Simulation summary

At the PBEsol level, CoFe (Pm-3m) (in tension along [111], other stresses relaxed) (remark: past the first instability in PBEsol) shows a magnetic moment (per 2-atom cell, at 35% tensile strain) of 4.7 μB. According to PBEsol, Fe (Im-3m) (in shear on (112) along [11-1], other stresses relaxed) has a magnetic moment (per 1-atom cell, at 17.5% shear strain) of 2.19 μB and a magnetic moment (per 1-atom cell, at 21% shear strain) of 2.19 μB. According to PBEsol, nickel (No. 225) (stretched along [100], otherwise unconstrained) has a magnetic moment (per 1-atom cell, at 12.5% tensile strain) of 0.63 μB.